DFT results

## BaLaCuRuO6 (space group P1, triclinic)
DFT-r2SCAN results
B/G: 2.54
vl: 5.63 km s⁻¹
vt: 2.86 km s⁻¹
vm: 3.21 km s⁻¹
θD: 409 K
κL,min: 1.2 W m-1 K-1

## MgZnSe2 (space group P3m1)
r²SCAN+rVV10 results
B/G: 2.76
vl: 4.50 km s⁻¹
vt: 2.22 km s⁻¹
vm: 2.50 km s⁻¹
θD: 257 K
κL,min: 0.59 W m-1 K-1

## La2Cu4AuGe3 (space group P-4m2, tetragonal)
DFT-r2SCAN results
remark: metallic, and in good metals electrons carry most of the heat
B/G: 2.66
vl: 4.26 km s⁻¹
vt: 2.13 km s⁻¹
vm: 2.39 km s⁻¹
θD: 269 K
κL,min: 0.68 W m-1 K-1

## La6SiN4 (space group Cmcm)
DFT-r2SCAN results
remark: metallic, and in good metals electrons carry most of the heat
B/G: 2.02
vl: 4.74 km s⁻¹
vt: 2.59 km s⁻¹
vm: 2.89 km s⁻¹
θD: 309 K
κL,min: 0.71 W m-1 K-1

## PrZn11 (space group I4_1/amd, tetragonal)
DFT-r2SCAN results
remark: metallic, and in good metals electrons carry most of the heat
B/G: 1.62
vl: 4.74 km s⁻¹
vt: 2.76 km s⁻¹
vm: 3.06 km s⁻¹
θD: 365 K
κL,min: 0.92 W m-1 K-1

## SrScAl4 (space group F-43m, cubic)
DFT-r2SCAN results
remark: metallic, and in good metals electrons carry most of the heat
B/G: 1.53
vl: 6.33 km s⁻¹
vt: 3.74 km s⁻¹
vm: 4.14 km s⁻¹
θD: 450 K
κL,min: 1.0 W m-1 K-1

## MnSeO4 (space group Pmn2_1, orthorhombic)
r²SCAN+U results
B/G: 2.16
vl: 5.06 km s⁻¹
vt: 2.71 km s⁻¹
vm: 3.03 km s⁻¹
θD: 387 K
κL,min: 1.1 W m-1 K-1

## Sr5SnSe6 (space group C2/m)
r²SCAN+rVV10 results
B/G: 1.63
vl: 4.28 km s⁻¹
vt: 2.49 km s⁻¹
vm: 2.76 km s⁻¹
θD: 264 K
κL,min: 0.53 W m-1 K-1

## Y2CoZn2 (space group C2/m)
DFT-r2SCAN results
remark: metallic, and in good metals electrons carry most of the heat
B/G: 2.63
vl: 4.16 km s⁻¹
vt: 2.09 km s⁻¹
vm: 2.34 km s⁻¹
θD: 255 K
κL,min: 0.62 W m-1 K-1

## BaRh4P2 (space group P42/mnm)
DFT-r2SCAN results
remark: metallic, and in good metals electrons carry most of the heat
B/G: 3.38
vl: 4.94 km s⁻¹
vt: 2.28 km s⁻¹
vm: 2.56 km s⁻¹
θD: 301 K
κL,min: 0.82 W m-1 K-1

## C12H10N2O7S2Zn2 (space group P-1, triclinic)
r²SCAN+rVV10 results
B/G: 2.37
vl: 3.87 km s⁻¹
vt: 2.01 km s⁻¹
vm: 2.25 km s⁻¹
θD: 311 K
κL,min: 0.94 W m-1 K-1

## Rh2ZnIn2 (space group P4/mbm)
DFT-r2SCAN results
remark: metallic, and in good metals electrons carry most of the heat
B/G: 2.92
vl: 4.61 km s⁻¹
vt: 2.24 km s⁻¹
vm: 2.51 km s⁻¹
θD: 290 K
κL,min: 0.76 W m-1 K-1

## filled skutterudite YbCo4P12
DFT-r2SCAN results
remark: metallic, and in good metals electrons carry most of the heat
B/G: 1.32
vl: 7.35 km s⁻¹
vt: 4.51 km s⁻¹
vm: 4.98 km s⁻¹
θD: 619 K
κL,min: 1.6 W m-1 K-1

## wurtsalt ZnZrN2 (space group P3m1, trigonal)
DFT-r2SCAN results
B/G: 2.17
vl: 7.06 km s⁻¹
vt: 3.77 km s⁻¹
vm: 4.22 km s⁻¹
θD: 544 K
κL,min: 1.5 W m-1 K-1

## Zr2FeIr (space group Fm-3m, cubic)
DFT-r2SCAN results
remark: metallic, and in good metals electrons carry most of the heat
B/G: 2.74
vl: 4.91 km s⁻¹
vt: 2.43 km s⁻¹
vm: 2.73 km s⁻¹
θD: 315 K
κL,min: 0.81 W m-1 K-1

## K2PuCl5 (space group Pnma, orthorhombic)
r²SCAN+rVV10 results
B/G: 1.78
vl: 3.30 km s⁻¹
vt: 1.87 km s⁻¹
vm: 2.08 km s⁻¹
θD: 207 K
κL,min: 0.44 W m-1 K-1